Relaxed structures from a DFT study of interstitial C near the interface of Al2O3 on 4H-SiC(0001)

They can include metastable forms and reference structures, such as a clean host or a free molecule. Learned potentials proposed many of the starting structures, and made any amorphous part.

A periodic cell (Al50C76H4O81Si75), relaxed in r2SCAN:
286
Lattice="11.0974 0 0 -0.4268 11.0892 0 0.2194 0.2714 24.2736" pbc="T T T"
C 8.169 0.776 0.131
C 10.309 3.067 0.242
C 7.3 3.721 0.227
C 4.276 4.416 0.183
C 6.476 6.632 0.234
C 0.425 8.185 0.22
C 5.577 9.605 0.195
C 0.042 0.069 0.303
C 5.165 1.494 0.319
C 3.415 7.49 0.291
C 8.665 8.89 0.264
C 2.573 10.452 0.292
C 2.205 2.319 0.377
C 1.284 5.219 0.398
C 9.45 5.957 0.437
Si 6.476 0.244 0.807
Si 8.594 2.501 0.801
Si 5.596 3.249 0.849
Si 4.73 6.168 0.768
Si 6.882 8.377 0.796
Si 0.448 1.824 0.878
Si 7.72 5.427 0.906
Si 1.693 6.998 0.882
Si 3.912 9.186 0.904
Si 0.861 9.876 0.89
Si 8.988 10.661 0.862
Si 3.48 1.052 0.983
Si 2.632 4.037 1.003
Si 9.903 7.679 0.995
Si 10.698 4.723 1.071
C 6.465 0.283 2.728
C 8.594 2.507 2.733
C 4.731 6.212 2.71
C 6.902 8.424 2.718
C 3.469 1.045 2.827
C 0.488 1.791 2.777
C 5.598 3.254 2.755
C 7.728 5.457 2.793
C 1.744 6.956 2.787
C 9.875 7.693 2.849
C 3.885 9.191 2.78
C 0.908 9.912 2.781
C 9.016 10.652 2.76
C 2.615 4.012 2.85
C 10.712 4.729 2.897
Si 1.752 0.546 3.414
Si 9.866 1.29 3.391
Si 6.888 2.015 3.366
Si 3.91 2.777 3.433
Si 8.991 4.221 3.435
Si 6.014 4.984 3.387
Si 3.043 5.748 3.416
Si 8.155 7.191 3.408
Si 5.181 7.935 3.358
Si 2.183 8.681 3.412
Si 10.295 9.429 3.419
Si 7.312 10.149 3.377
Si 4.341 10.898 3.41
Si 0.909 3.499 3.459
Si 0.056 6.468 3.465
C 1.764 0.551 5.304
C 9.874 1.295 5.293
C 6.886 2.025 5.276
C 3.907 2.772 5.316
C 0.917 3.504 5.334
C 9.009 4.239 5.319
C 6.023 4.992 5.288
C 3.048 5.738 5.309
C 0.06 6.469 5.338
C 8.161 7.205 5.3
C 5.18 7.943 5.271
C 2.192 8.685 5.304
C 10.303 9.435 5.306
C 7.313 10.157 5.278
C 4.331 10.902 5.297
Si 6.464 0.3 5.908
Si 3.476 1.043 5.919
Si 0.485 1.778 5.93
Si 8.586 2.517 5.922
Si 5.619 3.267 5.916
Si 2.628 4.008 5.932
Si 10.724 4.739 5.937
Si 7.733 5.483 5.92
Si 4.755 6.226 5.921
Si 1.769 6.964 5.938
Si 9.87 7.708 5.926
Si 6.883 8.438 5.914
Si 3.903 9.177 5.918
Si 0.915 9.916 5.929
Si 9.017 10.66 5.915
C 6.459 0.301 7.793
C 3.481 1.05 7.801
C 0.494 1.78 7.812
C 8.589 2.523 7.813
C 5.628 3.276 7.806
C 2.633 4.007 7.817
C 10.731 4.744 7.816
C 7.75 5.495 7.801
C 4.761 6.23 7.812
C 1.772 6.962 7.819
C 9.877 7.717 7.802
C 6.884 8.444 7.802
C 3.902 9.184 7.814
C 0.923 9.914 7.816
C 9.019 10.665 7.8
Si 8.152 0.793 8.43
Si 5.193 1.545 8.416
Si 2.207 2.279 8.432
Si 10.305 3.012 8.424
Si 7.334 3.787 8.443
Si 4.345 4.503 8.438
Si 1.347 5.237 8.437
Si 9.456 5.999 8.435
Si 6.474 6.719 8.447
Si 3.479 7.459 8.444
Si 0.486 8.188 8.446
Si 8.589 8.94 8.437
Si 2.626 10.425 8.449
Si 10.734 11.14 8.43
Si 5.61 9.669 8.45
C 8.132 0.793 10.325
C 5.199 1.563 10.291
C 2.214 2.287 10.337
C 10.304 3.008 10.306
C 4.351 4.494 10.345
C 1.351 5.229 10.329
C 9.481 6.024 10.305
C 6.485 6.719 10.328
C 3.471 7.458 10.339
C 0.498 8.183 10.341
C 8.586 8.952 10.317
C 10.739 11.131 10.314
C 7.358 3.813 10.363
C 5.6 9.666 10.354
C 2.631 10.45 10.362
Si 0.495 1.773 10.894
Si 8.595 2.513 10.858
Si 5.665 3.273 10.891
Si 2.622 4.013 10.915
Si 10.723 4.757 10.912
Si 4.784 6.24 10.937
Si 1.769 6.94 10.944
Si 3.894 9.177 10.945
Si 0.923 9.902 10.946
Si 9.008 10.671 10.903
Si 6.418 0.298 10.979
Si 3.512 1.099 10.956
Si 7.812 5.571 11.02
Si 9.874 7.747 10.968
Si 6.884 8.437 10.992
H 0.523 1.727 12.37
H 4.764 6.249 12.418
O 8.527 2.429 12.523
O 10.676 4.746 12.501
O 9.068 10.773 12.54
O 6.163 0.327 12.609
O 5.703 3.166 12.584
O 2.694 3.999 12.584
O 8.036 5.766 12.64
O 1.843 6.897 12.611
O 9.754 7.946 12.625
O 6.905 8.314 12.593
O 3.767 9.271 12.597
O 0.905 9.718 12.585
O 3.687 1.249 12.66
Al 4.043 3.061 13.435
Al 4.194 10.844 13.419
Al 8.119 7.465 13.551
Al 9.598 1.132 13.716
Al 7.092 2.514 13.677
Al 9.517 4.207 13.673
Al 1.978 8.549 13.691
Al 10.11 9.508 13.701
Al 2.544 5.578 13.869
O 10.406 2.688 14.123
O 4.14 4.792 14.295
O 10.45 11.191 14.408
O 7.868 3.889 14.504
O 7.965 1.149 14.599
O 8.645 8.968 14.619
O 2.715 10.189 14.566
O 2.805 7.202 14.732
O 0.443 8.916 14.782
O 5.02 2.544 14.922
Al 1.045 11.046 14.92
O 2.043 1.662 14.951
O 1.4 4.584 14.995
Al 0.767 2.837 15.099
O 9.902 5.264 15.07
O 7.693 6.819 15.224
O 5.014 10.921 15.158
Al 4.976 4.285 15.716
Al 8.129 5.176 15.75
Al 7.122 0.242 15.81
Al 0.25 5.505 16.063
Al 3.769 9.764 16.067
Al 4.723 1.363 16.24
Al 8.081 8.415 16.224
Al 2.807 7.344 16.502
O 6.506 4.379 16.646
O 0.924 7 16.556
O 4.616 8.279 16.599
Al 0.296 8.674 16.618
O 10.974 2.446 16.653
O 0.508 10.72 16.653
O 2.272 9.01 16.83
O 6.378 1.495 16.922
O 7.29 10.079 16.875
C 3.547 3.938 17.075
O 3.397 11.205 17.086
O 9.623 8.496 17.171
O 9.054 5.155 17.344
O 3.885 2.673 17.379
Al 0.194 0.994 17.608
Al 6.943 2.993 17.733
O 0.537 4.715 17.689
O 7.199 7.44 17.679
Al 10.157 3.646 17.825
O 3.365 6.341 17.79
Al 1.843 10.442 17.908
O 8.605 2.685 18.119
Al 5.449 7.703 18.101
Al 2.204 5.107 18.41
Al 8.613 6.551 18.367
O 1.761 1.052 18.475
O 9.621 11.227 18.548
O 0.55 9.046 18.61
Al 7.045 10.279 18.687
Al 3.192 1.956 18.879
O 5.488 9.419 18.892
Al 9.871 9.115 19.004
O 10.676 2.595 19.255
O 6.165 3.449 19.343
Al 9.146 1.461 19.412
O 2.629 9.988 19.391
O 7.354 0.821 19.53
O 2.451 3.473 19.474
O 9.78 7.287 19.456
O 4.608 1.086 19.571
O 5.398 6.451 19.558
O 8.145 9.312 19.614
O 8.131 5.501 19.741
Al 4.263 10.343 19.738
O 1.645 6.392 19.783
Al 1.764 8.31 19.82
Al 6.475 5.11 19.964
Al 0.987 2.853 20.229
Al 5.947 2.004 20.446
O 3.409 8.15 20.586
Al 9.4 6.283 20.925
O 10.181 9.707 20.938
Al 4.417 6.875 21.042
O 1.525 1.342 21.091
O 9.613 1.161 21.206
O 0.594 4.18 21.258
Al 8.494 9.171 21.405
Al 11.147 0.247 21.498
Al 1.468 5.791 21.46
O 1.341 8.991 21.522
O 4.491 10.297 21.495
O 4.45 2.537 21.621
O 3.425 5.466 21.63
O 8.239 7.388 21.708
O 7.208 2.316 21.795
O 6.43 5.116 21.799
O 10.947 6.803 21.795
O 5.695 7.858 21.898
O 9.192 4.69 22.037
Al 2.99 9.294 22.048
O 7.255 10.351 21.979
Al 3.011 1.428 22.151
Al 8.264 0.927 22.393
Al 7.631 3.933 22.536
Al -0.026 8.477 22.548
Al 5.744 9.573 22.511
Al 3.957 4.059 22.611
Al 6.861 6.763 22.578
Al 10.78 4.246 22.78
O 2.712 10.938 23.046
O 3.481 8.023 23.145
O 9.353 9.117 23.12
O 0.336 0.317 23.154
O 2.618 2.815 23.18
O 1.213 5.257 23.253
H 5.365 1.763 23.498
H 9.72 6.29 23.623

A periodic cell (Al50C76H4O81Si75, charge +1, net moment 1 μB), relaxed in r2SCAN:
286
Lattice="11.0974 0 0 -0.4268 11.0892 0 0.2194 0.2714 24.2736" pbc="T T T"
C 8.176 0.77 0.12
C 10.32 3.052 0.211
C 7.309 3.721 0.204
C 4.273 4.419 0.158
C 6.481 6.631 0.22
C 0.432 8.181 0.21
C 5.59 9.598 0.203
C 0.048 0.062 0.294
C 5.168 1.49 0.302
C 3.423 7.476 0.27
C 8.672 8.885 0.263
C 2.576 10.454 0.293
C 2.209 2.315 0.365
C 1.282 5.21 0.362
C 9.452 5.954 0.419
Si 6.482 0.243 0.805
Si 8.6 2.495 0.788
Si 5.6 3.247 0.83
Si 4.736 6.163 0.763
Si 6.891 8.369 0.805
Si 0.453 1.815 0.875
Si 7.725 5.423 0.9
Si 1.695 6.987 0.867
Si 3.92 9.177 0.899
Si 0.861 9.872 0.893
Si 8.993 10.656 0.861
Si 3.486 1.053 0.978
Si 2.63 4.033 0.991
Si 10.696 4.715 1.043
Si 9.907 7.672 0.993
C 6.462 0.279 2.722
C 8.593 2.502 2.719
C 5.594 3.251 2.738
C 4.729 6.206 2.7
C 6.901 8.416 2.719
C 3.465 1.041 2.82
C 0.484 1.783 2.769
C 2.611 4.008 2.837
C 7.726 5.451 2.784
C 1.742 6.947 2.771
C 9.874 7.685 2.843
C 3.88 9.183 2.77
C 0.904 9.905 2.778
C 9.013 10.645 2.756
C 10.71 4.721 2.874
Si 1.748 0.541 3.415
Si 9.861 1.284 3.39
Si 6.884 2.011 3.36
Si 3.906 2.773 3.428
Si 8.989 4.215 3.427
Si 6.011 4.977 3.382
Si 3.04 5.741 3.411
Si 8.154 7.183 3.41
Si 5.178 7.928 3.358
Si 2.177 8.672 3.41
Si 10.29 9.421 3.421
Si 7.308 10.143 3.379
Si 4.336 10.893 3.408
Si 0.903 3.492 3.453
Si 0.053 6.458 3.459
C 1.753 0.543 5.303
C 9.864 1.288 5.29
C 6.875 2.018 5.27
C 3.895 2.765 5.31
C 0.905 3.497 5.328
C 9 4.232 5.313
C 6.013 4.985 5.282
C 3.038 5.731 5.304
C 0.051 6.459 5.334
C 8.152 7.198 5.3
C 5.17 7.937 5.268
C 2.182 8.675 5.303
C 10.292 9.426 5.307
C 7.303 10.149 5.279
C 4.319 10.894 5.295
Si 6.453 0.293 5.911
Si 3.463 1.037 5.922
Si 0.473 1.772 5.933
Si 8.574 2.509 5.922
Si 5.606 3.259 5.913
Si 2.614 4 5.931
Si 10.713 4.729 5.941
Si 7.722 5.475 5.92
Si 4.745 6.22 5.92
Si 1.759 6.954 5.943
Si 9.86 7.698 5.929
Si 6.872 8.43 5.919
Si 3.892 9.168 5.921
Si 0.903 9.907 5.931
Si 9.006 10.653 5.919
C 6.442 0.292 7.8
C 3.461 1.042 7.808
C 0.476 1.773 7.818
C 8.57 2.514 7.812
C 5.608 3.267 7.801
C 2.612 4 7.815
C 10.713 4.733 7.823
C 7.732 5.486 7.802
C 4.746 6.225 7.812
C 1.757 6.95 7.828
C 9.861 7.705 7.807
C 6.867 8.434 7.811
C 3.885 9.174 7.82
C 0.906 9.903 7.818
C 9.003 10.657 7.806
Si 8.136 0.786 8.439
Si 5.174 1.538 8.421
Si 2.188 2.276 8.44
Si 10.28 3.001 8.435
Si 7.312 3.776 8.443
Si 4.323 4.497 8.428
Si 1.326 5.224 8.45
Si 9.436 5.985 8.441
Si 8.573 8.932 8.441
Si 10.719 11.131 8.436
Si 6.457 6.707 8.456
Si 3.462 7.451 8.455
Si 0.47 8.178 8.451
Si 5.591 9.66 8.462
Si 2.606 10.413 8.453
C 8.112 0.784 10.34
C 5.172 1.556 10.296
C 10.266 2.992 10.32
C 4.321 4.496 10.32
C 9.453 6.005 10.315
C 6.463 6.704 10.35
C 8.567 8.942 10.323
C 10.722 11.121 10.325
C 2.191 2.288 10.355
C 7.321 3.802 10.355
C 1.324 5.212 10.354
C 3.451 7.449 10.36
C 0.478 8.169 10.351
C 5.575 9.655 10.377
C 2.603 10.43 10.368
Si 0.468 1.769 10.903
Si 8.547 2.509 10.889
Si 5.619 3.28 10.893
Si 2.619 4.014 10.93
Si 10.69 4.735 10.939
Si 4.758 6.22 10.946
Si 8.991 10.661 10.915
Si 6.396 0.297 10.982
Si 3.481 1.08 10.952
Si 7.786 5.538 11.027
Si 1.745 6.922 10.958
Si 9.851 7.726 10.961
Si 6.868 8.425 11.002
Si 3.866 9.17 10.969
Si 0.897 9.889 10.957
H 0.495 1.724 12.382
H 4.717 6.185 12.44
O 10.598 4.695 12.527
O 6.159 0.339 12.619
O 3.621 1.186 12.637
O 8.419 2.464 12.554
O 5.614 3.249 12.561
O 2.768 4.053 12.615
O 1.828 6.875 12.63
O 9.742 7.907 12.619
O 6.904 8.287 12.604
O 3.712 9.276 12.638
O 0.873 9.688 12.615
O 9.077 10.753 12.553
O 8.026 5.681 12.671
Al 4.204 10.876 13.447
Al 4.029 2.993 13.53
Al 9.311 4.195 13.623
Al 8.118 7.448 13.557
Al 9.572 1.093 13.736
Al 6.904 2.409 13.731
Al 1.996 8.509 13.656
Al 10.174 9.455 13.685
Al 2.54 5.483 13.887
O 10.296 2.691 14.13
O 10.502 11.154 14.405
O 7.971 1.06 14.6
O 5.183 2.068 14.579
O 7.716 3.808 14.587
O 8.71 8.929 14.622
O 2.701 10.232 14.64
O 3.902 4.461 14.722
O 2.866 7.153 14.711
O 0.461 8.689 14.788
O 2.032 1.788 14.856
O 1.235 4.651 14.933
Al 1.107 11.182 14.868
Al 0.689 2.894 15.019
O 9.702 5.349 15.014
O 7.553 6.87 15.224
O 5.076 10.673 15.229
Al 7.844 5.182 15.706
Al 6.732 11.246 15.814
Al 0.08 5.583 15.895
Al 4.804 1.375 16.112
Al 3.792 9.733 16.119
Al 8.141 8.4 16.214
Al 4.379 4.402 16.419
Al 2.962 7.25 16.441
O 10.967 2.454 16.602
Al 0.366 8.663 16.59
O 0.592 10.743 16.61
O 6.171 4.429 16.748
O 1.036 6.898 16.762
O 4.571 8.108 16.8
O 6.403 1.429 16.888
O 2.324 8.941 16.873
O 7.353 10.026 16.906
O 4.043 2.732 17.05
O 9.719 8.481 17.133
O 3.409 11.27 17.119
O 3.221 5.632 17.248
O 8.766 5.038 17.284
Al 0.224 1.023 17.553
O 0.193 4.806 17.569
Al 6.852 3.002 17.661
Al 9.969 3.591 17.681
O 7.303 7.45 17.704
Al 1.807 10.438 17.913
O 8.521 2.593 18.023
Al 1.582 5.704 18.17
Al 5.646 7.757 18.201
O 1.813 1.206 18.427
Al 3.567 1.619 18.411
Al 8.603 6.435 18.359
O 9.685 11.239 18.524
O 0.579 9.107 18.613
Al 7.12 10.299 18.703
O 5.573 9.419 18.928
Al 9.893 9.054 18.969
O 10.6 2.647 19.17
C 3.312 3.507 19.205
O 2.152 3.957 19.154
O 6.218 3.412 19.349
Al 9.152 1.457 19.369
O 9.825 7.196 19.38
O 2.628 10.121 19.404
O 4.797 0.947 19.526
O 5.355 6.45 19.51
O 7.436 0.793 19.555
O 8.206 9.285 19.607
O 1.644 6.619 19.695
O 8.109 5.485 19.765
Al 4.303 10.223 19.827
Al 6.445 5.078 19.95
Al 1.788 8.495 19.873
Al 0.947 2.779 20.08
Al 6.001 1.965 20.418
O 3.495 8.275 20.507
Al 9.417 6.258 20.913
O 10.23 9.676 20.944
O 1.5 1.372 21.046
Al 4.414 6.937 21.053
O 9.639 1.171 21.179
O 0.693 4.153 21.162
Al 1.473 5.825 21.424
Al 8.53 9.161 21.41
Al 11.147 0.248 21.491
O 4.405 2.564 21.555
O 3.39 5.501 21.554
O 1.399 9.025 21.561
O 4.524 10.31 21.574
O 10.993 6.824 21.73
O 8.271 7.372 21.689
O 7.216 2.306 21.791
O 6.433 5.115 21.783
O 5.737 7.869 21.865
O 9.252 4.66 21.995
O 7.293 10.344 21.965
Al 2.99 1.46 22.112
Al 3.02 9.362 22.144
Al 8.289 0.928 22.383
Al 7.658 3.929 22.515
Al 5.801 9.572 22.539
Al 3.938 4.081 22.594
Al 6.884 6.756 22.568
Al -0.014 8.495 22.55
Al 10.847 4.175 22.724
O 2.689 10.982 23.039
O 0.337 0.301 23.142
O 3.5 7.98 23.099
O 9.361 9.103 23.116
O 2.603 2.827 23.163
O 1.224 5.247 23.201
H 5.364 1.752 23.481
H 9.721 6.275 23.605

A periodic cell (Al50C76H4O81Si75, charge +1, net moment 1 μB), relaxed in r2SCAN:
286
Lattice="11.0974 0 0 -0.4268 11.0892 0 0.2194 0.2714 24.2736" pbc="T T T"
C 8.175 0.772 0.128
C 10.32 3.049 0.223
C 7.312 3.72 0.222
C 4.276 4.42 0.176
C 6.478 6.634 0.234
C 0.423 8.182 0.209
C 5.574 9.612 0.186
C 0.047 0.066 0.287
C 5.171 1.499 0.315
C 3.41 7.5 0.279
C 8.666 8.887 0.259
C 2.573 10.462 0.28
C 2.21 2.317 0.366
C 1.279 5.206 0.369
C 9.451 5.953 0.427
Si 6.482 0.243 0.81
Si 8.603 2.494 0.799
Si 5.608 3.25 0.846
Si 4.736 6.167 0.77
Si 6.881 8.375 0.797
Si 0.459 1.818 0.886
Si 7.725 5.423 0.908
Si 1.693 6.989 0.874
Si 3.919 9.188 0.911
Si 0.869 9.861 0.891
Si 8.989 10.651 0.866
Si 3.491 1.053 0.985
Si 2.641 4.032 1.002
Si 9.904 7.669 0.992
Si 10.694 4.71 1.052
C 6.465 0.284 2.727
C 8.597 2.505 2.729
C 4.728 6.214 2.707
C 6.9 8.425 2.716
C 3.469 1.045 2.826
C 0.489 1.787 2.777
C 5.598 3.256 2.751
C 2.613 4.011 2.845
C 7.728 5.456 2.792
C 1.742 6.95 2.777
C 9.875 7.69 2.843
C 3.883 9.191 2.779
C 0.908 9.91 2.775
C 9.019 10.651 2.759
C 10.713 4.724 2.881
Si 1.755 0.544 3.421
Si 9.867 1.288 3.397
Si 6.891 2.014 3.37
Si 3.912 2.776 3.438
Si 8.993 4.219 3.436
Si 6.016 4.982 3.391
Si 3.043 5.744 3.421
Si 8.155 7.188 3.411
Si 5.183 7.933 3.365
Si 2.183 8.675 3.416
Si 10.295 9.423 3.423
Si 7.312 10.147 3.382
Si 4.343 10.898 3.417
Si 0.907 3.496 3.462
Si 0.054 6.46 3.464
C 1.76 0.549 5.307
C 9.872 1.294 5.294
C 6.884 2.024 5.275
C 3.903 2.772 5.316
C 0.912 3.503 5.334
C 9.007 4.239 5.319
C 6.02 4.992 5.287
C 3.044 5.736 5.309
C 0.057 6.464 5.336
C 8.158 7.205 5.299
C 5.177 7.943 5.271
C 2.188 8.681 5.303
C 10.3 9.432 5.306
C 7.311 10.156 5.279
C 4.327 10.901 5.3
Si 6.461 0.301 5.916
Si 3.47 1.044 5.93
Si 0.481 1.779 5.941
Si 8.583 2.517 5.93
Si 5.614 3.267 5.922
Si 2.621 4.007 5.941
Si 10.719 4.736 5.949
Si 7.729 5.483 5.927
Si 4.751 6.227 5.928
Si 1.764 6.96 5.948
Si 9.866 7.706 5.932
Si 6.879 8.438 5.922
Si 3.898 9.175 5.927
Si 0.91 9.914 5.937
Si 9.014 10.66 5.922
C 6.454 0.3 7.797
C 3.473 1.05 7.809
C 0.489 1.781 7.822
C 8.584 2.522 7.814
C 5.622 3.275 7.805
C 2.625 4.007 7.821
C 10.726 4.74 7.826
C 7.744 5.493 7.804
C 4.756 6.231 7.813
C 1.767 6.957 7.826
C 9.872 7.713 7.804
C 6.879 8.441 7.806
C 3.895 9.181 7.818
C 0.918 9.911 7.818
C 9.015 10.663 7.803
Si 8.148 0.794 8.44
Si 5.186 1.547 8.425
Si 10.293 3.009 8.445
Si 4.336 4.504 8.44
Si 9.448 5.996 8.446
Si 8.583 8.939 8.444
Si 10.729 11.14 8.441
Si 2.2 2.284 8.452
Si 7.326 3.785 8.454
Si 1.339 5.232 8.457
Si 6.466 6.716 8.459
Si 3.472 7.457 8.458
Si 0.48 8.185 8.454
Si 5.603 9.668 8.46
Si 2.618 10.424 8.46
C 8.127 0.791 10.329
C 5.191 1.567 10.293
C 10.285 3.002 10.327
C 4.34 4.501 10.329
C 9.47 6.017 10.313
C 6.475 6.714 10.342
C 0.49 8.177 10.344
C 8.579 8.95 10.319
C 10.734 11.13 10.32
C 2.208 2.296 10.361
C 7.344 3.811 10.362
C 1.343 5.221 10.353
C 3.464 7.455 10.354
C 5.591 9.663 10.359
C 2.62 10.445 10.368
Si 0.486 1.773 10.912
Si 8.567 2.51 10.9
Si 5.646 3.286 10.902
Si 2.635 4.022 10.945
Si 10.71 4.748 10.94
Si 9.003 10.668 10.914
Si 6.415 0.302 10.978
Si 3.505 1.095 10.966
Si 7.804 5.556 11.034
Si 4.774 6.23 10.95
Si 1.758 6.933 10.965
Si 9.866 7.738 10.971
Si 6.88 8.434 11.001
Si 3.885 9.175 10.959
Si 0.912 9.896 10.954
H 0.518 1.722 12.386
H 4.74 6.205 12.441
O 10.641 4.737 12.527
O 9.073 10.761 12.546
O 6.169 0.329 12.6
O 8.454 2.427 12.552
O 5.656 3.244 12.566
O 2.783 4.053 12.622
O 1.827 6.892 12.627
O 9.75 7.928 12.622
O 6.906 8.305 12.599
O 3.75 9.27 12.613
O 0.882 9.693 12.595
O 3.671 1.221 12.654
O 8.035 5.737 12.657
Al 4.22 10.86 13.422
Al 4.077 3.005 13.535
Al 8.117 7.455 13.559
Al 9.582 1.121 13.723
Al 9.436 4.217 13.685
Al 1.975 8.528 13.662
Al 10.151 9.479 13.705
Al 6.959 2.471 13.775
Al 2.552 5.481 13.922
O 10.364 2.695 14.118
O 10.488 11.175 14.392
O 7.828 3.854 14.549
O 7.994 1.098 14.609
O 8.678 8.946 14.619
O 2.694 10.223 14.568
O 5.248 2.244 14.708
O 3.969 4.504 14.674
O 2.862 7.14 14.707
O 0.454 8.785 14.795
O 2.042 1.747 14.904
Al 1.08 11.143 14.909
O 1.307 4.611 15.002
Al 0.72 2.867 15.077
O 9.825 5.323 15.081
O 5.074 10.802 15.142
O 7.627 6.832 15.226
Al 7.976 5.162 15.75
Al 6.745 11.244 15.787
Al 0.192 5.566 16.02
Al 3.796 9.828 16.027
Al 4.837 1.367 16.191
Al 8.114 8.386 16.213
Al 4.656 4.251 16.271
Al 2.868 7.458 16.413
O 4.632 8.342 16.522
O 10.943 2.44 16.634
Al 0.346 8.669 16.628
O 0.545 10.753 16.64
O 6.391 4.336 16.705
O 1.081 6.948 16.674
O 2.294 9.05 16.827
O 6.465 1.386 16.93
O 7.34 10.015 16.884
O 4.142 2.748 17.111
O 9.676 8.453 17.148
O 3.433 11.246 17.063
O 8.883 5.08 17.337
C 3.498 5.404 17.495
Al 0.205 1.018 17.616
Al 6.892 2.937 17.73
O 0.292 4.753 17.668
O 7.22 7.429 17.687
Al 10.021 3.592 17.769
O 3.829 6.619 17.842
Al 1.886 10.511 17.883
Al 5.497 7.752 18.052
O 8.555 2.62 18.15
O 1.827 1.139 18.423
Al 8.595 6.493 18.374
Al 3.321 2.1 18.525
Al 1.773 5.129 18.52
O 0.559 9.067 18.608
O 9.657 11.192 18.56
Al 7.056 10.27 18.675
O 5.478 9.438 18.866
Al 9.869 9.095 18.973
O 10.68 2.549 19.205
O 2.396 3.517 19.232
Al 9.147 1.419 19.419
O 6.176 3.452 19.369
O 9.787 7.258 19.43
O 2.662 9.998 19.362
O 4.6 1.173 19.496
O 7.352 0.78 19.566
O 5.458 6.467 19.612
O 8.149 9.293 19.607
O 1.623 6.428 19.742
Al 4.283 10.452 19.674
O 8.165 5.473 19.78
Al 1.755 8.404 19.832
Al 6.502 5.1 19.986
Al 1.048 2.76 20.117
Al 5.935 2.022 20.449
O 3.357 8.11 20.613
Al 9.428 6.275 20.923
Al 4.44 6.888 21.046
O 10.181 9.675 20.952
O 1.532 1.31 21.074
O 9.631 1.142 21.213
O 0.694 4.13 21.186
Al 8.49 9.161 21.395
O 4.494 10.314 21.445
Al 1.503 5.79 21.455
O 1.342 9.089 21.524
Al 10.738 11.311 21.49
O 4.449 2.543 21.62
O 3.425 5.466 21.612
O 8.265 7.377 21.717
O 7.219 2.317 21.8
O 6.461 5.114 21.823
O 11.003 6.817 21.767
O 5.701 7.875 21.914
O 9.258 4.662 22.027
Al 3.009 9.309 22.032
O 7.263 10.347 21.98
Al 3.02 1.425 22.117
Al 8.267 0.924 22.383
Al 7.672 3.931 22.53
Al -0.026 8.5 22.525
Al 5.743 9.596 22.492
Al 3.959 4.058 22.605
Al 6.872 6.768 22.578
Al 10.845 4.157 22.721
O 2.745 10.945 23.049
O 3.474 8.033 23.142
O 9.352 9.127 23.123
O 0.363 0.324 23.155
O 2.617 2.801 23.175
O 1.227 5.224 23.227
H 5.369 1.765 23.495
H 9.722 6.268 23.613
